DFT-r2SCAN gives La₄Ru₂Zn in R3̄m an average QTAIM charge of La of 1.09 e, an average QTAIM charge of Ru of -1.84 e and an average QTAIM charge of Zn of -0.67 e.